Calculated properties

BaMgSc2Al2Si2O12 in C2, no. 5 by r2SCAN → atomic volume 13 Å³/atom
BiAs in Pnma by r2SCAN → atomic volume 29 Å³/atom
Ta-W compound Ta6W in Cmmm, no. 65 by r2SCAN → atomic volume 18 Å³/atom
BeSnP2 in P-4m2 by r2SCAN → atomic volume 20 Å³/atom
K6NaGeVO8 in P-1, no. 2 by HSE06 → atomic volume 18 Å³/atom
ZrNbSi2P5 in R3m, no. 160 by r2SCAN+D4 → atomic volume 19 Å³/atom
NdHfSi4C2N5 in Cc, no. 9 by r2SCAN → atomic volume 11 Å³/atom
Sr-Y-Bi compound Sr3YBi3 in P213, no. 198 by r2SCAN+rVV10 → atomic volume 35 Å³/atom
zinc-blende technetium mononitride by r2SCAN+rVV10 → atomic volume 12 Å³/atom
Ta2B2C in R-3m by r2SCAN → atomic volume 10 Å³/atom
Mg8CuAg7Sb8 (magnesium copper silver antimonide) in C2, no. 5 by r2SCAN+rVV10 → atomic volume 22 Å³/atom
Hg2ZnTe2Se in Imm2 by r2SCAN → atomic volume 31 Å³/atom
Sc2PtB3C3Bi in R3, no. 146 by r2SCAN → atomic volume 14 Å³/atom
KScTi2O6 (potassium scandium titanium oxide) in R-3, no. 148 by PBE0 → atomic volume 15 Å³/atom
MgSb2 (magnesium antimonide) in I4122, no. 98 by r2SCAN → atomic volume 31 Å³/atom
Hf-Zr-Cu compound HfZrCu in P4/nmm, no. 129 by r2SCAN → atomic volume 19 Å³/atom
LiB2C2 in Pnnm by r2SCAN → atomic volume 9 Å³/atom
La2Bi4O9 (lanthanum bismuth oxide) in C2, no. 5 by r2SCANh → atomic volume 17 Å³/atom
Y-Cu-Ga compound YCu2Ga in Fm-3m, no. 225 by LDA → atomic volume 15 Å³/atom
Be4Ti2O7 (beryllium titanium oxide) in Cmc21, no. 36 by r2SCAN → atomic volume 9 Å³/atom
CuPdO2 (copper palladium oxide) in I41/amd, no. 141 by r2SCAN+U → atomic volume 12 Å³/atom
MgSn2O5 in C2/c by HSE06 → atomic volume 12 Å³/atom
La3BiTe2 (lanthanum bismuth telluride) in P-3m1, no. 164 by r2SCAN+rVV10 → atomic volume 35 Å³/atom
ZrNi2B2C in P4/nmm, no. 129 by r2SCAN → atomic volume 10 Å³/atom